DFT results

r2SCAN with semicore states run on a-Ga-Zn-O (cation ratio Ga:Zn = 1:1), O atom (bonded to 2 Ga and 1 Zn at 1.84 to 1.91 Å), non-defective cell, melt-quench realization 3 (remark: such values missed their lab check; a learned potential made the glass) finished: ¹⁷O NMR quadrupolar coupling parameter C_Q = 5.98 MHz
LAK on r2SCAN geometries run on a-In-Ga-O (cation ratio In:Ga = 1:5), O atom (bonded to 3 Ga; 2.93 Å from the defect) at an O vacancy holding one H (charge +1; as H on metal; the missing O was bonded to 3 Ga; nearest metals Ga at 1.9 Å, Ga at 2.2 Å, Ga at 2.5 Å, Ga at 3.4 Å and Ga at 3.4 Å) (remark: such values missed their lab check; a learned potential made the glass; includes a lasting rearrangement of the glass) finished: ¹⁷O NMR quadrupolar coupling parameter C_Q = 4.07 MHz
LAK on r2SCAN geometries run on amorphous In-Ga-Zn-O (In:Ga:Zn = 2:1:2), O atom (bonded to 2 In and 2 Zn; 3.01 Å from the defect) at an O vacancy (charge +2; the missing O was bonded to 1 In, 1 Ga and 2 Zn; nearest metals Ga at 2.1 Å, Zn at 2.4 Å, In at 2.6 Å, Zn at 2.8 Å and In at 3.1 Å) (remark: such values missed their lab check; a learned potential made the glass; includes a lasting rearrangement of the glass) finished: ¹⁷O NMR quadrupolar coupling parameter C_Q = 2.12 MHz
r²SCAN run on amorphous In-Ga-Zn-O (In:Ga:Zn = 10:1:1), O atom (bonded to 2 In and 1 Zn; to 3 In and 1 Zn without the defect; 3.31 Å from the defect) at an O vacancy (charge +2; the missing O was bonded to 2 In and 1 Zn; nearest metals In at 2.4 Å, Zn at 2.5 Å, In at 2.6 Å, In at 3.3 Å and In at 3.6 Å) (remark: such values missed their lab check; a learned potential made the glass; the structure isn't a minimum in HSE06; includes a lasting rearrangement of the glass) finished: ¹⁷O NMR quadrupolar coupling parameter C_Q = 5.73 MHz, electric field gradient asymmetry parameter = 0.26
HSE06 on r2SCAN geometries run on amorphous Ga2O3, O atom (bonded to 4 Ga; to 3 Ga without the defect; 2.60 Å from the defect) at an O vacancy holding two H (charge +2; as one H on metal and a hydroxyl; the missing O was bonded to 3 Ga; nearest metals Ga at 1.8 Å, Ga at 1.8 Å, Ga at 2.3 Å, Ga at 2.9 Å and Ga at 3.3 Å) (remark: such values missed their lab check; a learned potential made the glass) finished: ¹⁷O NMR quadrupolar coupling parameter C_Q = -3.84 MHz
HSE06 on r2SCAN geometries run on amorphous In-Ga-Zn-O (In:Ga:Zn = 1:3:6), O atom (bonded to 1 In, 1 Ga and 2 Zn; 3.14 Å from the defect) at an O vacancy (charge 0; the missing O was bonded to 3 In and 1 Zn; nearest metals In at 2.0 Å, Zn at 2.4 Å, In at 2.5 Å, In at 2.5 Å and In at 3.0 Å) (remark: such values missed their lab check; a learned potential made the glass; it may ionize in a larger cell) finished: ¹⁷O NMR quadrupolar coupling parameter C_Q = 1.98 MHz
r²SCAN run on amorphous In-Ga-Zn-O (In:Ga:Zn = 2:3:1), O atom (bonded to 2 In and 2 Ga; to 1 In and 2 Ga without the defect; 2.54 Å from the defect) at interstitial H (charge -1; as H on metal; nearest metals Ga at 1.5 Å, Ga at 2.5 Å, Ga at 2.7 Å, In at 2.9 Å and In at 3.2 Å) (remark: such values missed their lab check; a learned potential made the glass; usually not the lowest form at this charge) finished: ¹⁷O NMR quadrupolar coupling parameter C_Q = 3.64 MHz, electric field gradient asymmetry parameter = 0.55
LAK on r2SCAN geometries run on a-In-Zn-O (cation ratio In:Zn = 1:5), O atom (bonded to 4 Zn; 3.78 Å from the defect) at an O vacancy holding one H (charge +1; as H on metal; the missing O was bonded to 2 In and 2 Zn; nearest metals Zn at 1.9 Å, In at 2.2 Å, In at 2.4 Å, Zn at 2.7 Å and Zn at 3.6 Å) (remark: such values missed their lab check; a learned potential made the glass) finished: ¹⁷O NMR quadrupolar coupling parameter C_Q = 2.58 MHz
HSE06 on r2SCAN geometries run on amorphous In-Ga-Zn-O (In:Ga:Zn = 3:1:1), O atom (neighbours Zn at 1.90 Å (which has 4 O), Zn at 1.91 Å (5 O), In at 2.01 Å (4 O); 1.8 Å from the defect) at an O vacancy with one H 4.0 Å away (charge -1; as H on metal; the missing O was bonded to 2 In and 2 Zn; the metals nearest to the vacant site are Ga at 1.6 Å, In at 1.6 Å, Zn at 2.1 Å, Ga at 3.2 Å and Zn at 3.4 Å) (remark: such values missed their lab check; a learned potential made the glass; it may ionize in a larger cell; metals trap two of the electrons, and in HSE06 such forms are almost never as stable as charge +1) finished: ¹⁷O NMR quadrupolar coupling parameter C_Q = 5.37 MHz, electric field gradient asymmetry parameter = 0.15
LAK on r2SCAN geometries run on a-Ga-Zn-O (cation ratio Ga:Zn = 2:1), O atom (bonded to 2 Ga and 2 Zn; 3.96 Å from the defect) at interstitial H (charge -1; as a hydroxyl; nearest metals Ga at 2.4 Å, Ga at 2.4 Å, Ga at 2.6 Å, Ga at 2.9 Å and Ga at 3.0 Å) (remark: such values missed their lab check; a learned potential made the glass; metals trap two of the electrons; includes a lasting rearrangement of the glass; the sign means little, as η is near 1) finished: ¹⁷O NMR quadrupolar coupling parameter C_Q = -2.62 MHz
HSE06 on r2SCAN geometries run on amorphous In-Ga-Zn-O (In:Ga:Zn = 1:2:1), O atom (bonded to 3 Ga and 1 Zn; 3.76 Å from the defect) at interstitial H (charge -1; as a hydroxyl; nearest metals Zn at 2.2 Å, Ga at 2.2 Å, In at 2.7 Å, Zn at 2.8 Å and Ga at 3.1 Å) (remark: such values missed their lab check; a learned potential made the glass; metals trap two of the electrons, and in HSE06 such forms are almost never as stable as charge +1) finished: ¹⁷O NMR quadrupolar coupling parameter C_Q = 3.60 MHz
LAK on r2SCAN geometries run on amorphous In-Zn oxide (In:Zn = 2:1), O atom (bonded to 2 In and 2 Zn at 1.94 to 2.23 Å), defect-free, quenched sample 4 (remark: such values missed their lab check; a learned potential made the glass; the sign means little, as η is near 1) finished: ¹⁷O NMR quadrupolar coupling parameter C_Q = -2.85 MHz
HSE06 on r2SCAN geometries run on a-Ga-Zn-O (cation ratio Ga:Zn = 5:1), O atom (bonded to 3 Ga; 2.35 Å from the defect) at interstitial H (charge -1; as H on metal; nearest metals Ga at 1.6 Å, Ga at 2.3 Å, Ga at 2.6 Å, Ga at 3.0 Å and Ga at 3.2 Å) (remark: such values missed their lab check; a learned potential made the glass; usually not the lowest form at this charge) finished: ¹⁷O NMR quadrupolar coupling parameter C_Q = 5.68 MHz
r²SCAN run on amorphous In-Zn oxide (In:Zn = 1:2), O atom (bonded to 4 Zn; 3.46 Å from the defect) at an O vacancy (charge 0; the missing O was bonded to 2 In and 2 Zn; nearest metals In at 1.7 Å, Zn at 2.1 Å, Zn at 2.4 Å, In at 2.6 Å and Zn at 3.2 Å) (remark: such values missed their lab check; a learned potential made the glass; it may ionize in a larger cell) finished: ¹⁷O NMR quadrupolar coupling parameter C_Q = -3.28 MHz, electric field gradient asymmetry parameter = 0.80
r²SCAN run on amorphous In-Ga-Zn-O (In:Ga:Zn = 5:1:6), O atom (bonded to 2 In and 1 Zn; 3.51 Å from the defect) at an O vacancy (charge 0; the missing O was bonded to 4 Zn; nearest metals Zn at 1.5 Å, Zn at 1.6 Å, Zn at 1.7 Å, Zn at 2.9 Å and Zn at 3.2 Å) (remark: such values missed their lab check; a learned potential made the glass; the sign means little, as η is near 1) finished: ¹⁷O NMR quadrupolar coupling parameter C_Q = 4.76 MHz, electric field gradient asymmetry parameter = 0.95
LAK on r2SCAN geometries run on a-In-Zn-O (cation ratio In:Zn = 5:1), O atom (bonded to 3 In and 1 Zn at 1.99 to 2.29 Å), non-defective cell, melt-quench realization 4 (remark: such values missed their lab check; a learned potential made the glass; the sign means little, as η is near 1) finished: ¹⁷O NMR quadrupolar coupling parameter C_Q = 2.32 MHz